Formula	Space group	Functional	ρ [g cm⁻³]	Atomization energy per atom [eV/atom]	Total DOS at the Fermi energy [per eV per atom]
TaCrH3	P4/nmm	r2SCAN meta-GGA	9.30	3.74	0.229